Computed values

Q: What does rev-vdW-DF2//r2SCAN+rVV10 give for the reaction MoCl5 → MoCl4* + Cl* on amorphous Al2O3 with 7.2 F per nm² (1.11 nm² cell) (remark: r2SCAN+rVV10 missed its lab check on barriers; one patch of a glass that a learned potential made; the saddle may be that of another motion; the slab has a lower form)?
A: The transition-state energy (relative to the separated reactants) is -0.04 eV.

Q: What does rev-vdW-DF2//r2SCAN+rVV10 give for the reaction [C2H5O]* + Hf(NMe2)4 → NMe2* + [C2H5O]Hf(NMe2)3 (Hf(NMe2)4 = tetrakis(dimethylamido)hafnium) at a full inhibitor layer of ethanol (bound by EtOH + OH* → C2H5O* + H2O; 5.7 per nm²) on Co native oxide surface model: wurtzite CoO(0001), 5.7 OH/nm², all bridging (lateral cell area: 1.40 nm²) (remark: not checked against measurements; an unconfirmed saddle; this method nearly closes the oxide's gap)?
A: The transition-state energy (relative to the separated reactants) is 1.60 eV and the activation barrier (from the adsorbed state) is 2.18 eV.

Q: What does rev-vdW-DF2//r2SCAN+rVV10 give for the reaction MoCl5 → MoCl4* + Cl* at a full inhibitor layer of 1,2-ethanedithiol (bound by ethanedithiol → C2H5S2* + ½ H2; 3.4 per nm²) on clean (100)-oriented TiN surface (lateral cell area: 1.78 nm²) (remark: not checked against measurements; other bonds change too; the inhibitors move aside, over an unknown barrier; the reference layer relaxed to a lower form; the top may be a constrained point on the way into the layer)?
A: The transition-state energy (relative to the separated reactants) is -1.04 eV and the shift of the transition-state energy by the inhibitor (inhibited less uninhibited surface, each at its best site) is 3.78 eV.

Q: What does ωB97M-V//r2SCAN+rVV10 give for the reaction N-H* + Hf(NMe2)4 → N-Hf(NMe2)3* + HNMe2 (Hf(NMe2)4 = tetrakis(dimethylamido)hafnium) at a full inhibitor layer of octylphosphonic acid (bound by OctPO3H2 + NH2* → PC8H18O3* + NH3; 4.3 per nm²), less one molecule per cell, on a-Si3N4 slab terminated by NH2 (4.3 nm⁻²) and NH (4.3 nm⁻²) (lateral cell area: 1.16 nm²) (remark: not checked against measurements; from a constrained structure, not a true saddle; its edge-sharing tetrahedra may be unusually reactive; one patch of a glass that a learned potential made; the reference layer relaxed to a lower form; the slab has a lower form)?
A: The transition-state energy (relative to the separated reactants) is 4.08 eV, the activation barrier (from the adsorbed state) is 4.84 eV and the shift of the transition-state energy by the inhibitor (inhibited less uninhibited surface, each at its best site) is 5.07 eV.